Task: estimate the r2SCAN+rVV10 result for Ho$_{5}$Bi$_{3}$ (space group Pnma).
Answer: D(E$_{F}$) 0.65 per eV per atom